Calculated properties

Within r2SCAN+rVV10, the reaction Ru(tmm)(CO)3 → Ru(tmm)(CO)2* + CO* (Ru(tmm)(CO)3 = tricarbonyl(trimethylenemethane)ruthenium) at a full inhibitor layer of (dimethylamino)dimethyl(octyl)silane (bound by SiMe2(nOct)(NMe2) → SiC12H28N* + ½ H2; 1.3 per nm²) on bare copper(111) (1.48 nm² cell) (remark: the inhibitors move aside, over an unknown barrier) is found to have a d_TS(Ru–C), reacting atoms of 2.37 Å, a d_TS(Ru–Cu), reacting atoms of 2.79 Å and a d_TS(C–Cu), reacting atoms of 2.51 Å.

The reaction RuCpEt(CO)2 → Ru(C5H5)Et(CO)* + CO* (RuCpEt(CO)2 = dicarbonyl(cyclopentadienyl)(ethyl)ruthenium) at a full inhibitor layer of butanethiol (bound by BuSH → C4H9S* + ½ H2; 5.6 per nm²), less one molecule per cell, on bare TiN(100) surface (1.78 nm² cell) was studied in r2SCAN+rVV10 (remark: a spectator ligand has slipped on or left its metal; an unconfirmed saddle; the inhibitors move aside, over an unknown barrier; the reference layer relaxed to a lower form), where its d_TS(Ru–C), reacting atoms equals 2.09 Å and its d_TS(C–Ti), reacting atoms equals 2.39 Å.

The reaction Ru(tmm)(CO)3 → Ru(tmm)(CO)2* + CO* (Ru(tmm)(CO)3 = tricarbonyl(trimethylenemethane)ruthenium) at a full inhibitor layer of (tert-butyl)(dimethylamino)dimethylsilane (bound by SiMe2(tBu)(NMe2) → SiC8H20N* + ½ H2; 1.9 per nm²) on bare ruthenium(0001) (1.57 nm² cell) was studied in r2SCAN+rVV10 (remark: the inhibitors move aside, over an unknown barrier), where its min of the two reacting Ru-C distances at the TS equals 1.86 Å, its longer of the two reacting Ru-C distances at the TS equals 2.52 Å and its reacting Ru–Ru distance in the transition state equals 2.79 Å.